## clean monoclinic ZrO2(-111) surface, surface Zr atom (bonded to 6 O, and to O of the adsorbate; 0.9 Å below the adsorbate-free surface's top heavy atom; one of 2 alike) beside intact adsorbed CoCp(CO)2, adsorbate coverage of 0.75 per nm²
r2SCAN on r2SCAN+rVV10 geometries results
atoms-in-molecules (AIM) charge on Zr in the ground state: 2.65 e